Computed values

| formula | space group | functional | shear modulus μ [GPa] | Young's modulus E [GPa] |
|---|---|---|---|---|
| Cd₅Fe₁₈O₃₂ | R3m | r2SCAN+U | 52 | 141 |
| InCrO₃ | Pnma | r2SCAN | 99 | 256 |
| Na₂BaMgI₆ | Pc | r2SCAN | 8 | 21 |
| Ti3Ta3Mn6Ge5Si | Amm2 | r2SCAN | 89 | 222 |
| LiCu₄AlO₈ | F4̄3m | r2SCAN+U | 76 | 198 |
| Ti8O13 | R-3 | r2SCAN+U | 67 | 176 |
| Li₃Nb₃Mo₄B₂₀ | P2/m | r2SCAN | 210 | 489 |
| Hf₁₂Re₃Ir₄₉ | Fm3̄m | r2SCAN | 197 | 488 |
| Fe3GaC | R-3m | r2SCAN | 79 | 203 |
| Ti₄V₃N₈ | R3̄m | r2SCAN | 188 | 451 |
| Cr2Se2S | P21/m | r2SCAN+rVV10 | 40 | 98 |
| Lu₂MoFe₃ | R3̄m | PBEsol | 50 | 135 |